Simulation summary

* Li2RhSb in F-43m, No. 216: PBEsol PBEsol orientation-averaged coefficient of linear thermal expansion α at room temperature in the full quasiharmonic approximation 16.2 ppm/°C, proportion of the expansion from γ > 0 modes offset by γ < 0 modes at room temperature in PBEsol 0.0 %
* Heusler DyCu2In: PBEsol PBEsol orientation-averaged coefficient of linear thermal expansion α at room temperature in the full quasiharmonic approximation 17.8 ppm/°C, PBEsol share of the thermal expansion from γ > 0 modes offset by γ < 0 modes at room temperature 0.0 %
* PrOsIrB2 in Fdd2, No. 43: PBEsol, fully quasi-harmonic PBEsol orientation-averaged coefficient of linear thermal expansion α at room temperature in the full quasiharmonic approximation 5.3 ppm/°C
* rock-salt lanthanum arsenide: PBEsol, fully quasi-harmonic PBEsol orientation-averaged coefficient of linear thermal expansion α at room temperature in the full quasiharmonic approximation 10.0 ppm/°C
* CsCl-type ErMg: PBEsol PBEsol orientation-averaged coefficient of linear thermal expansion α at room temperature in the full quasiharmonic approximation 15.5 ppm/°C, PBEsol share of the thermal expansion from γ > 0 modes offset by γ < 0 modes at room temperature 0.0 %, PBEsol adiabatic pressure derivative of temperature (∂T/∂p)_S at room temperature 8.3 K/GPa
* Dy2CuP2 in P63/mmc, No. 194: PBEsol PBEsol orientation-averaged coefficient of linear thermal expansion α at room temperature in the full quasiharmonic approximation 9.7 ppm/°C
* Ir3Ge7-type molybdenum antimonide: PBEsol PBEsol orientation-averaged coefficient of linear thermal expansion α at room temperature in the full quasiharmonic approximation 8.9 ppm/°C, proportion of the expansion from γ > 0 modes offset by γ < 0 modes at room temperature in PBEsol 0.0 %, mean linear CTE mismatch vs 8 × 10⁻⁶/K (300–1000 K, PBEsol) 0.8 ppm/°C
* YNiN in P42/mmc, No. 131: PBEsol PBEsol orientation-averaged coefficient of linear thermal expansion α at room temperature in the full quasiharmonic approximation 7.6 ppm/°C, proportion of the expansion from γ > 0 modes offset by γ < 0 modes at room temperature in PBEsol 3 %
* NaTmPb2 in P4/mmm, No. 123: PBEsol, fully quasi-harmonic PBEsol orientation-averaged coefficient of linear thermal expansion α at room temperature in the full quasiharmonic approximation 29.0 ppm/°C
* Nd3AlN in Pm-3m, No. 221: PBEsol PBEsol orientation-averaged coefficient of linear thermal expansion α at room temperature in the full quasiharmonic approximation 7.3 ppm/°C, proportion of the expansion from γ > 0 modes offset by γ < 0 modes at room temperature in PBEsol 3 %
* YbH2 (ytterbium dihydride) in P-62m, No. 189: PBEsol, fully quasi-harmonic PBEsol orientation-averaged coefficient of linear thermal expansion α at room temperature in the full quasiharmonic approximation 13.8 ppm/°C
* LaCo6Ni6B6 in R-3m, No. 166: PBEsol PBEsol orientation-averaged coefficient of linear thermal expansion α at room temperature in the full quasiharmonic approximation 7.7 ppm/°C, PBEsol share of the thermal expansion from γ > 0 modes offset by γ < 0 modes at room temperature 1 %
* LiHo2Al in Fm-3m, No. 225: PBEsol, fully quasi-harmonic PBEsol orientation-averaged coefficient of linear thermal expansion α at room temperature in the full quasiharmonic approximation 11.5 ppm/°C
* Na3TmTl4 in Im-3m, No. 229: PBEsol PBEsol orientation-averaged coefficient of linear thermal expansion α at room temperature in the full quasiharmonic approximation 29.3 ppm/°C, proportion of the expansion from γ > 0 modes offset by γ < 0 modes at room temperature in PBEsol 0.0 %, PBEsol adiabatic pressure derivative of temperature (∂T/∂p)_S at room temperature 13.9 K/GPa
* B3 beryllium selenide: PBEsol, fully quasi-harmonic PBEsol orientation-averaged coefficient of linear thermal expansion α at room temperature in the full quasiharmonic approximation 7.4 ppm/°C
* NaBaOs4P4 in Cmmm, No. 65: PBEsol, fully quasi-harmonic PBEsol orientation-averaged coefficient of linear thermal expansion α at room temperature in the full quasiharmonic approximation 14.8 ppm/°C